First-principles data

crystal & space group & method & magnetic moment [μB/atom] \\
\hline
tetradymite (Bi2Te2S) & R-3m, no. 166 & rev-vdW-DF2 & 0.00 \\
Rh4Ni6Ac5B10C5 & I-4m2, no. 119 & r²SCAN & 0.00 \\
Sr2LiSbTe & P6_3/mmc, no. 194 & r2SCAN+rVV10 & 0.00 \\
BaCdSiTe4 & P4/nbm & r2SCAN+rVV10 & 0.00 \\
InScCu2O4 & P-3m1, no. 164 & HSE & 0.00 \\
cubic zinc(II) selenide & - & r2SCAN+rVV10 & 0.00 \\
ZrCu2CaO4 & P2/c, no. 13 & r²SCAN & 0.00 \\
ThInCa2Te4 & I4/mmm, no. 139 & r2SCAN+rVV10 & 0.00 \\
MgV2O6 & P-31m & r²SCAN & 0.00 \\
Ti2V3CrB2C4 & Amm2 & r²SCAN & 0.00 \\
AlSc8Cu16Y7Te32 & C2/m, no. 12 & HSEsol & 0.00 \\
IrSi3As3 & Cm, no. 8 & HSE & 0.00 \\
ZrMg & P4/nmm, no. 129 & r²SCAN & 0.00 \\
copper(II) molybdate-III & - & r2SCAN+U & 0.00 \\
SnCd30Se21S11 & Cm, no. 8 & r²SCAN & 0.00 \\
PaBaN2 & P6_3/mmc, no. 194 & r2SCAN+rVV10 & 0.00 \\